{"compound": "Ta2WCO2", "space_group": "Amm2, #38", "method": "r2SCAN meta-GGA", "cell volume per atom [Å3/atom]": 11.2}
{"compound": "Ba2GaNbO6", "space_group": "Fm-3m, #225", "system": "-1.5% (111) biaxial strain", "method": "r2SCAN+D3(BJ)-ATM", "cell volume per atom [Å3/atom]": 12.7}